First-principles data

1. elpasolite-type K2NaGaF6 (Fm-3m): r²SCAN total magnetic moment per atom 0.00 μB/atom
2. MgFeO(BO<sub>3</sub>) (Pnma, No. 62): r2SCAN+U total magnetic moment per atom 0.00 μB/atom
3. olivine-type Cd<sub>2</sub>GeO<sub>4</sub> (Pnma, No. 62): r²SCAN total magnetic moment per atom 0.00 μB/atom
4. CuGeO<sub>3</sub> (P2<sub>1</sub>/c, No. 14): r2SCAN+U total magnetic moment per atom 0.00 μB/atom
5. Mo<sub>9</sub>NiSi<sub>6</sub> (I-42m, No. 121): r²SCAN total magnetic moment per atom 0.00 μB/atom
6. Ba<sub>2</sub>CaP<sub>2</sub> (P2<sub>1</sub>/c, No. 14): HSE06 total magnetic moment per atom 0.00 μB/atom
7. ZnAlAsSe (Pmn2<sub>1</sub>, No. 31): r2SCAN+rVV10 total magnetic moment per atom 0.00 μB/atom
8. Pr<sub>2</sub>(CN<sub>2</sub>)<sub>3</sub> (C2/m, No. 12): r2SCAN+rVV10 (remark: 4f moments left out) total magnetic moment per atom 0.00 μB/atom
9. CsNbN2 (Fd-3m): r²SCAN total magnetic moment per atom 0.00 μB/atom
10. Fe<sub>8</sub>Al<sub>2</sub>Si (C2/m, No. 12): r²SCAN total magnetic moment per atom 1.79 μB/atom
11. BaSnI<sub>4</sub> (P2/c, No. 13): HSE06 total magnetic moment per atom 0.00 μB/atom
12. NbMoS<sub>4</sub> (P-6m2, No. 187): optB86b-vdW total magnetic moment per atom 0.00 μB/atom
13. LaNbSi (P4/nmm): vdW-DF-cx total magnetic moment per atom 0.00 μB/atom
14. γ-nitrogen (N): rev-vdW-DF2 total magnetic moment per atom 0.00 μB/atom
15. ordered Mg<sub>0.5</sub>Cd<sub>0.5</sub>GeP<sub>2</sub> (I-4, No. 82): r2SCAN+rVV10 total magnetic moment per atom 0.00 μB/atom
16. Tm3N2S (P-3m1): r²SCAN (remark: 4f moments left out) total magnetic moment per atom 0.00 μB/atom